When the etch step (*Si)2GeF2 + HF(g) → (*Si)GeF3 + *SiH (HF breaking the Ge-Si back bond; once the site has reacted with 1 HF) on H-terminated Si0.5Ge0.5(100)-(2×1) surface with one H per dimer atom (one Ge at the site coordinated before the step to F at 1.74 and 1.76 Å and Si at 2.39 and 2.39 Å, 1.22 nm² simulation cell) is calculated with r2SCAN+rVV10 (remark: one random arrangement of the alloy), the Ge-F distance at the transition state (a bond that the reaction forms) is 1.96 Å, the Si-H distance at the transition state (a bond that the reaction forms) is 1.79 Å, the F-H distance at the transition state (a bond that the reaction breaks) is 1.17 Å, the Ge-Si distance at the transition state (a bond that the reaction breaks) is 2.94 Å and the lower bound on the transition state's imaginary frequency is 898 cm-1.